Computed values

Q: What does DFT-r2SCAN give for TaSiCSn [Pmm2, #25] (lattice parameters set to GeSiCSn values)?
A: The N(E) within ~0.2 eV of E<sub>F</sub> is 0.587 states/eV per atom and the average band velocity magnitude at E<sub>F</sub> is 3.268 10⁵ m/s.

Task: estimate the DFT-PBEsol result for perovskite caesium cadmium fluoride (biaxially strained by +2% in the (001) plane).
Answer: energy difference ΔE with respect to the unstrained lattice 4.462 meV/atom and average in-plane stress (tensile positive) 2.235 GPa

Q: What does DFT-PBE give for CrFeNi<sub>2</sub> [Pmmm, #47] (-0.8% (001) biaxial strain)?
A: The distance from nickel to the furthest atom in its first coordination sphere is 2.524 angstrom and the lattice strain perpendicular to the (001) planes is 0.435 %.

Task: estimate the EAM (force field) result for Pd<sub>4</sub>Au<sub>3</sub>Ag [C2/m, #12].
Answer: compression modulus 168 GPa

Q: What does DFT-PBE give for NaLaHf<sub>2</sub>O<sub>6</sub> [P4/mmm, #123] (remark: doubtful)?
A: The average electron effective mass is 0.60 m_0.

Q: What does DFT-PBE give for CeYCo4Si4 [C2/m] (+1% biaxial strain in the (001) plane)?
A: The energy difference ΔE with respect to the unstrained lattice is 2.451 meV/atom and the average in-plane stress (tensile positive) is 2.702 GPa.

Task: estimate the PBE+D3(BJ) result for Ga8Se7S [P3m1] (-3.6% biaxial strain in the (0001) plane) (remark: doubtful).
Answer: energy difference ΔE with respect to the unstrained lattice 24.84 meV/atom

Q: What does DFT-PBEsol give for PtCoSi2 [P4/mmm]?
A: The calculated electronic band gap is 0.0 eV.

Task: estimate the HSE06@PBE result for BaCaGa4O8 [Imm2] (+2% biaxial strain in the (001) plane, other dimensions held).
Answer: calculated minimum direct energy gap 4.817 eV

Q: What does DFT-PBE give for HfWTi<sub>3</sub>C<sub>5</sub> [R3m, #160] (+1% uniaxial deformation along [0001])?
A: The N(E) within ~0.2 eV of E<sub>F</sub> is 0.222 states/eV per atom.

Task: estimate the DFT-PBEsol result for ordered Ge<sub>0.25</sub>Si<sub>0.75</sub>O<sub>2</sub> [Cmmm, #65].
Answer: m<sub>h</sub>* (harmonic average over directions) 1.242 m_0

Q: What does DFT-r2SCAN give for Pd<sub>3</sub>La<sub>3</sub>TlGa<sub>2</sub> [P3, #143] (lattice parameters set to Mg<sub>3</sub>La<sub>3</sub>TlGa<sub>2</sub> values)?
A: The N(E) within ~0.2 eV of E<sub>F</sub> is 0.897 states/eV per atom.

Task: estimate the DFT-PBE result for RuNiCuAl<sub>3</sub> [P3m1, #156] (remark: doubtful: it includes the strain energy of another functional's geometry).
Answer: formation energy from the elements -0.5 eV/atom

Q: What does DFT-r2SCAN give for CoZnTi<sub>2</sub>O<sub>6</sub> [P1, #1]?
A: The magnetic moment is 0.3 μB per atom.

Q: What does GFN1-xTB (tight binding) give for B<sub>6</sub>N<sub>5</sub>As [Cm, #8]?
A: The lowest Γ-point phonon frequency excluding acoustic modes (imaginary reported as negative) is 200.2 cm^-1.

Task: estimate the GW (G0W0 from PBE) result for cubic K3Sb [Fm-3m].
Answer: calculated electronic band gap 1.6 eV
In the lab, it shows a band gap of 1.4 eV (cubic, p-type).